Computed values

binary-encounter-Bethe (BEB) theory on G0W0 levels//ωB97X-D3(BJ) gives gaseous GeCl3(SMe) (name: trichloro(methanethiolato)germane) (remark: this method missed its lab check) a peak electron-impact TICS of 19.8 Å².
binary-encounter-Bethe (BEB) theory on G0W0 levels//ωB97X-D3(BJ) gives gaseous SnMe2I (name: iododimethyltin) (remark: this method missed its lab check) a peak electron-impact TICS of 16.9 Å².
binary-encounter-Bethe (BEB) theory on G0W0 levels//ωB97X-D3(BJ) gives gaseous Pt(C2Me2)(CO)2 (name: (2-butyne)dicarbonylplatinum) (remark: not checked against measurements) a peak electron-impact TICS of 23.5 Å² and an electron impact energy at maximum σ_ion of 77 eV.
binary-encounter-Bethe (BEB) theory on Hartree-Fock orbitals with an ωB97M-V threshold gives gaseous ZnBr2 (name: zinc dibromide) (remark: this method missed its lab check) a peak electron-impact TICS of 10.5 Å².
binary-encounter-Bethe (BEB) theory on G0W0 levels//ωB97X-D3(BJ) predicts that gaseous CHClI (name: chloroiodomethyl radical) (remark: this method missed its lab check) has a peak electron-impact TICS of 11.2 Å².
binary-encounter-Bethe (BEB) theory on Hartree-Fock orbitals with an ωB97M-V threshold gives gaseous SiH2Br (name: bromosilyl radical) (remark: this method missed its lab check) a peak electron-impact TICS of 8.21 Å².
binary-encounter-Bethe (BEB) theory on G0W0 levels//ωB97X-D3(BJ) predicts that gaseous PbS (name: lead monosulfide) (remark: this method missed its lab check; too low, as an outer core shell is left out) has a peak electron-impact TICS of 9.53 Å².
binary-encounter-Bethe (BEB) theory on G0W0 levels//ωB97X-D3(BJ) predicts that gaseous SbH2(vinyl) (name: dihydrido(vinyl)antimony) (remark: this method missed its lab check) has a peak electron-impact TICS of 11.0 Å².